MnVSbO6 [Pbcn]; Boltzmann equation in r2SCAN+U (remark: without scattering by spins); ratio of the lattice thermal conductivity in r2SCAN+U at 300 K in the best direction to that in the worst: 2.69; lattice thermal conductivity in r2SCAN+U at 300 K in the worst direction: 4.13 W/(m K); mean lattice thermal conductivity at 300 K by the Boltzmann equation in r2SCAN+U: 7.56 W/(m K)
CaNiP2O7 [P-1]; Boltzmann equation in r2SCAN+U (remark: without scattering by spins); ratio of the lattice thermal conductivity in r2SCAN+U at 300 K in the best direction to that in the worst: 1.52; lattice thermal conductivity in r2SCAN+U at 300 K in the worst direction: 1.71 W/(m K); mean lattice thermal conductivity at 300 K by the Boltzmann equation in r2SCAN+U: 2.17 W/(m K)
praseodymium nickel titanium oxide (Pr<sub>2</sub>NiTiO<sub>6</sub>) [P2<sub>1</sub>/c]; Boltzmann equation in r2SCAN+U (remark: without scattering by spins); ratio of the lattice thermal conductivity in r2SCAN+U at 300 K in the best direction to that in the worst: 1.41; lattice thermal conductivity in r2SCAN+U at 300 K in the worst direction: 4.04 W/(m K); mean lattice thermal conductivity at 300 K by the Boltzmann equation in r2SCAN+U: 5.06 W/(m K)